Simulation summary

| Crystal | Method | Remark | Atomic adsorption energy with respect to the isolated atom (negative means binding) [eV] |
|---|---|---|---|
| a single Pb adatom on Ag(111) | r²SCAN+rVV10 | this method missed its lab check on metal adatoms | -2.771 |
| a single W adatom on Cu(100) with Pd in a quarter of its top layer | PBEsol | the same calculation in r2SCAN+rVV10 missed its lab check on metal adatoms; functionals disagree on its spin; the added element's arrangement is assumed | -4.366 |